Computed values

| formula | space group | theory | net magnetization [μB per atom] |
|---|---|---|---|
| Sc4SiTe3 | #194 | r2SCAN | 0.0 |
| Cu2TiGa | Fm-3m | r2SCAN | 0.0 |
| Y4CuTe3 | #65 | r2SCAN | 0.0 |
| Ga26SnN27 | #225 | r2SCANh | 0.0 |
| Sr3Ca4Co4Ge(PO4)8 | #1 | r2SCAN+U | 0.0 |
| Ta3Ru4Cu | #47 | r2SCAN | 0.0 |
| Ca2Pd2Sn | C2/c | r2SCAN | 0.0 |
| Mg6CdHf(BO3)6 | R-3 | r2SCAN | 0.0 |